Calculated properties

## orthorhombic HfPdIn [Cmcm]
AM05 results
remark: doubtful: it includes the strain energy of another functional's geometry
formation enthalpy: -0.51 eV per atom

## Sb2OSeS [P1]
PBEsol results
remark: doubtful: the cells may differ in a second way, such as a distortion that only some of them made, so their differences needn't come from the stated change
calculated smallest direct gap: 0.503 eV

## monoclinic In2GaAlP4 [Cm]
r2SCAN results
lattice parameter a: 13.37 Å
length of lattice vector b: 4.018 Å
lattice parameter c: 6.957 Å
density: 4.062 g/cm³
mean nearest-neighbour distance: 2.411 Å
lattice angle β of the conventional cell: 100.0 °

## triclinic ordered Hf0.75Ti0.25Se2 [P1]
B1WC results
remark: doubtful: it includes the strain energy of another functional's geometry
alloy formation enthalpy from the P21/c parent compounds HfSe2 and TiSe2: 10.07 meV atom⁻¹

## tetragonal Zn2SnGeSb4 [I-4]
r2SCAN results
remark: without LO-TO splitting
highest Γ-point phonon frequency: 216 1/cm

## orthorhombic gallium niobate [P21212]
r2SCAN results
harmonic mean of the directional hole effective masses: 1.865 mₑ

## tetragonal Ca4Mg [I4/m]
PET-OMAD-S (machine-learned potential) results
shear modulus (VRH average): 10.69 GPa
aggregate Young's modulus Y (VRH): 27.20 GPa
c11: 34.56 GPa
c12: 12.12 GPa
c13: 14.56 GPa
c33: 28.31 GPa

## tetragonal InGaAl2N4 [P-42m]
PBEsol results
harmonic mean of the directional hole effective masses: 0.484 mₑ

## cubic Ag2Sb [Fm-3m], at the lattice parameters of Rh2Sb
OFR2 results
DOS near E_F (about ±0.2 eV): 0.297 states/eV per atom
Fermi-surface average of v_F: 11.34 10⁵ m/s

## monoclinic Na2SnZrS4 [P2/m]
PET-OMAD-S (machine-learned potential) results
K_0: 42 GPa

## Fr3CsPt2H4 [Amm2], +1.5% biaxial strain in the (100) plane
HSE06 results
min. optical phonon freq. at Γ (imag. as negative): 16.64 1/cm

## Ag2HgBr2I2 [P1], -0.75% biaxial strain in the (010) plane
r2SCAN results
atomic volume: 35.0 Å3/atom

## rhombohedral MgZn3S2Te2 [R3m]
PBEsol results
Debye temperature from elastic constants: 242.2 K

## orthorhombic Co2RhNi3Mg6 [Immm]
LDA results
DOS near E_F (about ±0.4 eV): 0.930 states/eV per atom

## hexagonal zirconium monoarsenide [P63/mmc], NiAs-type starting geometry
SevenNet-0 (machine-learned potential) results
E − E(P63/mmc): -1.32 meV atom⁻¹

## InAl3P3Bi [P3m1], at 4.5 GPa
r2SCAN results
lattice parameter a: 4.000 Å
lattice parameter c: 13.28 Å
density: 4.491 g/cm³
mean nearest-neighbour distance: 2.403 Å
shortest Bi–X distance (X in the first shell): 2.588 Å
maximum distance from Bi to its first-shell neighbors: 2.665 Å

## rhombohedral In2GeS [R-3m]
PET-OMat-S (machine-learned potential) results
remark: without LO-TO splitting
highest Γ-point phonon frequency: 162 1/cm

## HfTi2S6 [P-31m], -1.5% biaxial strain in the (0001) plane, other dimensions held
B1WC results
calculated electronic band gap: 0.92 eV

## monoclinic CuNiO2 [C2/m], (001) plane strained biaxially by +1%, remaining dimensions unchanged
PET-OMat-S (machine-learned potential) results
remark: without LO-TO splitting
highest Γ-point phonon frequency: 524 1/cm

## monoclinic Tl2ThSnS4 [P2/m]
r²SCAN+SOC results
calculated electronic band gap: 0.98 eV

## tetragonal ZrIn2Al [I-4m2]
AM05 results
min. optical phonon freq. at Γ (imag. as negative): 81.71 1/cm

## orthorhombic OsBiSb [Pmn21]
HSE06 results
calculated smallest direct gap: 1.178 eV

## Cu2ZnHfS4 [I-42m]
HSE06 results
remark: doubtful
harmonic mean of the directional hole effective masses: 3.397 mₑ

## hexagonal LaCuSb [P-6m2]
HSE06 results
DOS near E_F (about ±0.2 eV): 0.608 states/eV per atom
Fermi-surface average of v_F: 4.036 10⁵ m/s
shear modulus (VRH average): 51.51 GPa
aggregate Young's modulus Y (VRH): 125.9 GPa
VRH Poisson's ratio: 0.222
polycrystalline longitudinal sound velocity: 4.473 km s⁻¹

## tetragonal K4TlF5 [I4], at the lattice parameters of Rb4TlF5
r2SCAN results
mean nearest-neighbour distance: 2.686 Å
average K-site bond length (6 nearest neighbors): 2.804 Å

## tetragonal Th4N4BrF3 [I4mm]
r2SCAN results
remark: without LO-TO splitting
highest Γ-point phonon frequency: 684 1/cm

## AgCo2Al3 [P4/mmm]
WC results
formation enthalpy: -0.43 eV per atom

## Cd3HgMn2Te6 [P3m1]
PBEsol+DMFT results
remark: not the ground state
highest long-lived on-site d-electron moment in the paramagnetic (PM) phase: 4.835 μB
highest instantaneous on-site magnetic moment of the d electrons: 4.852 μB

## trigonal SrRuTeO6 [P312]
BEEF-vdW results
K_0: 91 GPa

## tetragonal YTi2Rh3 [P4/mmm]
HISS+SOC results
remark: doubtful
DOS near E_F (about ±0.2 eV): 0.218 states/eV per atom

## rhombohedral ZnAlPSe [R3m]
PET-OMat-S (machine-learned potential) results
formation enthalpy: -0.66 eV per atom

## TaCuAg [P4/nmm]
PBEsol results
unscreened plasma energy averaged over polarisation directions: 5.447 eV
in-plane Drude plasma frequency: 5.964 eV
Drude plasma frequency for light polarized along c: 4.227 eV
orientation-averaged ρλ product: 11.09 10⁻¹⁶ Ω m²
resistivity–mean free path product in the basal plane: 9.138 10⁻¹⁶ Ω m²
c-axis resistivity scaling figure of merit (ρ_0λ): 19.35 10⁻¹⁶ Ω m²